Computed values

SiO₂(100) (P4₁2₁2) with a cubic KMgF₃(110) overlayer; r2SCAN+rVV10 with HSE06 band edges; VBO (film relative to the substrate) -0.921 eV; CBO (film relative to the substrate) 1.32 eV
NaB₇C₂ [P4/mmm, tetragonal]; r2SCAN+rVV10; shear modulus μ 95 GPa; E 238 GPa
hexagonal BN(0001) covered by CsCl-type HoRh(111); r2SCAN+rVV10 (remark: this method failed a lab check: work of separation); work of separation per unit area 0.631 J m⁻²
film of orthorhombic CrB(010) on B1 MgO(100), fit 2; r2SCAN+rVV10 with HSE06 band edges (remark: this method failed a lab check: a barrier's change between two metals on one substrate); barrier height ΦBn 2.88 eV; barrier height ΦBp 3.81 eV
ZrC(100)–ML phosphorene interface; r2SCAN+rVV10; work of adhesion W_adh for rigid separation 0.727 J m⁻²; height of the monolayer above the substrate surface 2.97 angstrom; WF of the contact 4.09 eV; change in E_vac after adding the 2D layer 0.432 eV
monoclinic Al₂O₃(100) covered by cubic LiCl(100); r2SCAN+rVV10; work of separation per unit area 0.272 J m⁻²; closest atomic contact across the interface 2.92 angstrom; dipole-induced potential shift at the interface -0.0716 eV
In0.1875Al0.3125Ga0.5N/AlN on Al0.625Ga0.375N(0001); HSE06+SOC (remark: this method failed a lab check: barrier for holes); VBO (first layer relative to the second layer) 0.724 eV
tetragonal BaTe₃(101) covered by trigonal MgCl₂(0001); r2SCAN+rVV10; work of separation per unit area 0.154 J m⁻²; closest atomic contact across the interface 3.29 angstrom; dipole-induced potential shift at the interface -0.287 eV
orthorhombic SrSnO₃(101) covered by cubic TiN(100), fit 2; r2SCAN+rVV10; closest atomic contact across the interface 2.11 angstrom; dipole-induced potential shift at the interface -0.334 eV
orthorhombic In₄Te₃(010) with a cubic KCl(100) overlayer; r2SCAN+rVV10 with HSE06 band edges; VBO (film relative to the substrate) -3.23 eV; CBO (film relative to the substrate) 2.90 eV
Fm-3m SrCl2(111) on P-3c1 Mg4Nb2O9(0001); r2SCAN+rVV10 with HSE06 band edges; VBO (film relative to the substrate) 1.23 eV; CBO (film relative to the substrate) 2.64 eV
film of hexagonal LaCu₂(0001) on B1 MgO(100); r2SCAN+rVV10 with HSE06 band edges (remark: this method failed a lab check: a barrier's change between two metals on one substrate); barrier height ΦBn 3.20 eV; barrier height ΦBp 3.50 eV
Pbcm PbO(100) on R-3c LaAlO3(0001); r2SCAN+rVV10 with HSE06 band edges; VBO (film relative to the substrate) 1.67 eV; CBO (film relative to the substrate) -0.673 eV
cubic ZnTe(110) with a cubic SrS(100) overlayer, fit 2; r2SCAN+rVV10 with HSE06 band edges; VBO (film relative to the substrate) -1.16 eV; CBO (film relative to the substrate) 0.227 eV
In0.5Al0.1875Ga0.3125As/In0.1875Al0.75Ga0.0625As0.8125Sb0.1875 on InP(001); HSE06+SOC; CBO (second layer relative to the first layer) 0.679 eV; VBO (first layer relative to the second layer) 0.0565 eV; calculated bandgap of the first layer 0.931 eV; calculated bandgap of the second layer 1.67 eV
cubic ZnGa₂O₄(111) with a rhombohedral NiCl₂(0001) overlayer; r2SCAN+rVV10 with HSE06 band edges; VBO (film relative to the substrate) -1.80 eV; CBO (film relative to the substrate) -1.98 eV
P4/mmm Sr2Nb5O9(001) on Fm-3m NaBr(100); r2SCAN+rVV10; closest atomic contact across the interface 2.72 angstrom; dipole-induced potential shift at the interface -1.07 eV
B1 LiF(100) covered by hexagonal PtSn(101̄0); r2SCAN+rVV10; closest atomic contact across the interface 2.70 angstrom; dipole-induced potential shift at the interface 1.10 eV
Hf₅Zr₄ [P6₃/mcm, hexagonal], partner: MgO(001); r2SCAN+rVV10; r2SCAN+rVV10 work of adhesion to MgO(001) 1.04 J m⁻²; Wad/W_coh with MgO(001) (r²SCAN+rVV10) 0.24
Mg₂IrB₂ [P4/mbm, tetragonal]; DFT (PBEsol); atomic volume 12 Å3/atom
cubic InP(100) covered by cubic LiCl(100); r2SCAN+rVV10; work of separation per unit area 0.283 J m⁻²; closest atomic contact across the interface 2.68 angstrom; dipole-induced potential shift at the interface -0.226 eV
monoclinic ZrSe₃(001) covered by tetragonal BiOCl(001); r2SCAN+rVV10; work of separation per unit area 0.234 J m⁻²; closest atomic contact across the interface 3.51 angstrom; dipole-induced potential shift at the interface 0.127 eV
antifluorite Na₂O(110) covered by tetragonal Hf₅Te₄(110); r2SCAN+rVV10 (remark: this method failed a lab check: work of separation); work of separation per unit area 1.17 J m⁻²
trigonal Si₃N₄(101̄0) covered by trigonal BaMg₂Bi₂(101̄1); r2SCAN+rVV10; work of separation per unit area 1.92 J m⁻²; closest atomic contact across the interface 2.05 angstrom; dipole-induced potential shift at the interface -0.128 eV